Calculated properties

Compound & Symmetry & Case & Functional & Remark & Result & experiment \\
\hline
CaPm$_{31}$N$_{31}$S & P1, No. 1 & - & HSEsol & 4f levels left out & calculated band gap 0.75 eV & - \\
Ba$_2$AuAs & Fm-3m, No. 225 & (331) face & DFT-r2SCAN & - & surface energy 0.54 J/m2 & - \\
Mg$_2$Au$_3$TaO$_6$ & C2/m, No. 12 & - & DFT-r2SCAN & - & formation energy -1.94 eV/atom & - \\
FeCoSi$_2$ & Fm-3m, No. 225 & (211) face & DFT-r2SCAN & on (211), next to Co and Si & DFT-r2SCAN energy of side-by-side H$_2$ dissociation products -0.46 eV & - \\
PbTi$_{16}$Ge$_7$O$_{48}$ & P222, No. 16 & - & DFT-HSE06 & - & formation energy -2.60 eV/atom & - \\
Na$_3$GaN$_2$ & Ibam, No. 72 & - & a learned potential, on a structure that the potential relaxed and DFT didn't & - & volume after relaxation with a machine-learning interatomic potential instead of DFT 13.62 Å³ per atom; MLIP formation energy (MLIP-relaxed structure, no DFT relaxation) -0.128 eV/atom; machine-learned force field energy above the hull of competing phases (MLFF-optimised geometry, not optimised by DFT) 107 meV atom⁻¹ & - \\
magnesium germanium phosphide & I-42d, No. 122 & - & DFT-r2SCAN & - & modulus of rigidity 35 GPa; Young's modulus 91 GPa & - \\
cristobalite-type boron arsenate & - & - & r²SCAN+rVV10 & - & density 3.71 g/cm3; signed distance to the hull of all other phases (positive above) -53 meV atom⁻¹; E$_{coh}$ 5.33 eV/atom & density 3.64 g/cm³ (tetragonal, 298 K) \\
BaGe3 & P63/mmc & - & r²SCAN+rVV10 & - & density 5.78 g/cm3; signed distance to the hull of all other phases (positive above) 65 meV atom⁻¹; E$_{coh}$ 4.02 eV/atom; density of states at the Fermi level 0.33 per eV per atom & - \\
Ta$_5$S & P4/nmm, No. 129 & (001) face & r²SCAN+rVV10 & - & surface energy 0.34 J/m2 & - \\
Mg$_{15}$SnAs$_8$N$_{24}$ & P1, No. 1 & - & r²SCANh & - & formation energy -0.56 eV/atom & - \\
CsTa14Nb4W16S4 & P4/mmm & - & DFT-r2SCAN & - & formation energy -0.32 eV/atom & - \\
Mo$_{15}$S$_{19}$ & P6$_3$/m, No. 176 & - & DFT-r2SCAN & the magnetic order is undecided & largest site-resolved magnetic moment 0.07 μ_B; μ$_{0M}$ 0.01 T; magnitude of the spin polarisation of the Fermi-level density of states 17 %; E(lowest non-FM order) − E(FM) 1 meV per magnetic atom & - \\
B2 PdAl & Pm-3m & compare: structure & DFT (LDA) & - & V$_{LDA}$ 13.72 Å³ per atom; E$_{form}$ calculated within the LDA -0.919 eV/atom & PdAl (phase not stated): formation enthalpy -185 kJ/mol \\
strontium selenogallate & Cccm, No. 66 & (011) face & r²SCAN+rVV10 & - & E$_{vac}$ − E$_{VBM}$ 6.28 eV & - \\
TlCuO$_2$ & R-3m, No. 166 & (01-12) face & RPBE & relaxed again to a volume 10% larger than its try's & RPBE-calculated hydrogen adsorption energy ΔE_H* -1.11 eV; energy of adsorption of OH (GGA-RPBE) 1.12 eV; RPBE adsorption energy difference ΔE_H − ΔE_OH -2.23 eV & - \\